Q: What does r2SCAN+rVV10 give for AsBa2BiCa2O (space group No. 107)?
A: The hole mass (in the ab plane) is 0.20 m_e and the hole mass (along c) is 2.5 m_e.